DFT results

Al on In's site in free-standing monolayer InSe / rev-vdW-DF2 (remark: such values missed their lab check) / transition level above valence band (+2/+1): -1.02 eV / transition level below conduction band (+2/+1): 2.48 eV / transition level relative to the vacuum level (+2/+1): -7.18 eV / transition level above valence band (+1/0): -0.27 eV / transition level below conduction band (+1/0): 1.73 eV / transition level relative to the vacuum level (+1/0): -6.43 eV
one W atom on substrate-free monolayer 1H-MoSe₂ with an isolated O_Se point defect in the top Se sublayer / r2SCAN+rVV10 (remark: not checked against measurements; the top is a crossing of two electronic states; a trap on the path costs more to leave; from below, a trap on the path costs more to leave) / barrier to pass through the sheet from where it lands (from above): 0.99 eV / barrier to pass through the sheet from where it lands (from below): 0.20 eV
post-reaction complex of the gas-phase protolysis GaF₃ + HCl → GaClF₂ + HF, singlet spin state / PW6B95-D3(BJ)//ωB97X-D3(BJ) (remark: not checked against measurements) / enthalpy at 298 K relative to the separated reactants: -81.8 kJ/mol
gas-phase dissociative ionization e⁻ + AlMe2(acac) → AlMe(acac)⁺ + CH3 + 2 e⁻, acac: acetylacetonato / B2GP-PLYP-D3(BJ)//ωB97X-D3(BJ) (remark: not checked against measurements) / thermochemical threshold energy at 0 K: 8.54 eV
clean m-HfO₂(1̄11), F atom (bonded to Mo, and to Hf of the surface; one of 3 alike) of intact adsorbed MoF6, 0.76 nm⁻² coverage / PBEsol ΔSCF on r2SCAN+rVV10 geometries (remark: its lab check passed, but had no case like this; at best metastable, as a reacted form is lower) / core-level F 1s binding energy (from the vacuum level of the adsorbate-free surface, calibrated to one measured line): 690.79 eV
an O vacancy near the interface of amorphous Al2O3 on amorphous InGa3Zn2O8, 3.9 Å into the amorphous InGa3Zn2O8 from interface 2, at a site bonded to 2 Ga + 1 Zn / HISS (remark: one site in one model; shallow levels aren't counted; a lower structure may be missing) / stable charge with the Fermi level at the VBM of amorphous InGa3Zn2O8: 2 e / stable charge with the Fermi level at the CBM of amorphous InGa3Zn2O8: 0.00 e
β-Si3N4 in P63/m, Os on Si's site, net spin 1 μB at charge +1 and 0 μB at charge 0 / HISS / mass-weighted displacement ΔQ between the charge states (+1/0): 1.75 amu^½ Å / largest displacement of an atom between the charge states (+1/0): 0.11 Å
amorphous SiO2 with 4.1 OH per nm², reaction O-[C4H12NSi]* + MoO2Br2 → O-MoOBr2(O[C4H12NSi])* at a full inhibitor layer of bis(dimethylamino)dimethylsilane (bound by SiMe2(NMe2)2 + H* → SiC4H12N* + C2H7N; 2.1 per nm²), less one molecule per cell,, 1.45 nm² cell, gas at 10 Pa / transition-state theory on rev-vdW-DF2//r2SCAN+rVV10 (remark: not checked against measurements; an unconfirmed saddle; one patch of a glass that a learned potential made; the product can fall back, so it assumes a further step that takes 1 s; the reference layer relaxed to a lower form; the slab has a lower form; with estimated vibrations) / log10 of the net rate per site in s⁻¹, ignoring competing reactions (250 °C): -11.5 / log10 of the net rate per site in s⁻¹, ignoring competing reactions (400 °C): -11.0 / log10 of the net rate per site in s⁻¹, ignoring competing reactions (550 °C): -11.5
single Pd atom on freestanding pristine monolayer PtS₂ in the 1T phase, as-landed position, N_sheet = 48 with PBC / r2SCAN+rVV10 / highest filled level relative to the vacuum (on the atom's side): -5.69 eV / lowest empty level relative to the vacuum (on the atom's side): -4.60 eV
amorphous Ga-Zn oxide (Ga:Zn = 1:2), O atom (bonded to 2 Ga and 2 Zn; 3.21 Å from the defect) at an O vacancy (charge +2; the missing O was bonded to 2 Ga and 2 Zn; nearest metals Ga at 2.1 Å, Zn at 2.4 Å, Zn at 2.8 Å, Ga at 3.0 Å and Zn at 3.4 Å) / r2SCAN (remark: such values missed their lab check; a learned potential made the glass; includes a lasting rearrangement of the glass) / quadrupole coupling C_Q of ¹⁷O: -4.27 MHz / field-gradient asymmetry η: 0.70
pristine Si₀.₅Ge₀.₅(100) in the p(2×2) asymmetric-dimer configuration, recoil ejection of Ge from the surface, kick along the outward normal to the Ge atom, which has 2 Ge-Ge and 1 Ge-Si bonds to the surface and is outermost, 1.22 nm² cell at 0 K / r2SCAN / mean length of its Ge-Ge bonds to the surface (before the kick): 2.54 Å / length of its Ge-Si bond to the surface (before the kick): 2.46 Å
the aqueous cleavage of the Y-O bond of Y(OH)2(H2O)-OY(OH)2(H2O) (a cluster model of Y2O3) by HF with H3O⁺, 3 further explicit waters, etchant at 1 mol/L, its parts already together, a path on which the metal first binds the new group / ωB97M-V/C-PCM//B3LYP-D4 (remark: this method missed its lab check; rough, as its top isn't a saddle; the metal has fewer neighbors than in many solids, so may react far more easily than its film; the metal may hold too few waters; ωB97M-V's barriers on metals are below measured ones; forms with a further bridge, which can be much lower, were left out) / Gibbs energy barrier at 25 °C (largest rise from the reactants or any minimum reached first): 68.0 kJ/mol / log10 of the Eyring rate per bond in s⁻¹ (25 °C, 1 mol/L of preassociated etchant): 0.9